Simulation summary

In₂C in P6₃/mmc, #194 by PBEsol+D3(BJ) -> V/N 17.9 Å3/atom